DFT results

When chalcopyrite cadmium silicon arsenide is calculated with PBEsol, the elastic constant C44 is 44.07 GPa, the Poisson's ratio (Hill average) is 0.292, the longitudinal speed of sound in a polycrystal is 4.657 km/s, the transverse speed of sound in a polycrystal is 2.523 km/s and the elastic Debye temperature is 292.0 K.